Computed values

Nb2AsP in #44, (010) face, 6.8 Å film by RPBE (remark: doubtful: it includes the strain energy of another functional's geometry) → specific surface energy 2.20 J m⁻²